DFT results

1. alpha-Ce$_2$S$_3$: r2SCAN Fermi-level density of states 0.19 per eV per atom